r²SCAN shifted to the HSE06 gap gives Rb₂ThUN₄ (P2/m) a theoretical absorption edge offset above E_g of 0.31 eV, an absorption threshold for vertical transitions at α = 10 μm⁻¹ of 3.16 eV, an absorption coefficient at 589 nm from direct transitions of 0.00 per μm and a photovoltaic efficiency limit of a 0.5 μm film from direct optical transitions of 8.1 %.
r2SCAN predicts that TiVW (P3m1) has a volume dependence of the magnetic moment, ∂ln m/∂ln V of 4.66 and a modulus of hydrostatic compression of 174 GPa.
r2SCAN gives NaYTiO₄ (Pbcm) a mean Bader charge on sodium atoms of 0.89 e, a mean Bader charge on yttrium atoms of 2.22 e, a mean Bader charge on titanium atoms of 2.28 e and a mean Bader charge on oxygen atoms of -1.35 e.
r2SCAN gives HfTi₂Ni₃PdAs₄ (Pm) a stiffness matrix element C11 of 207 GPa, a stiffness matrix element C12 of 107 GPa, a stiffness matrix element C13 of 97.4 GPa, a stiffness matrix element C22 of 226 GPa, a stiffness matrix element C23 of 116 GPa and a stiffness matrix element C33 of 271 GPa.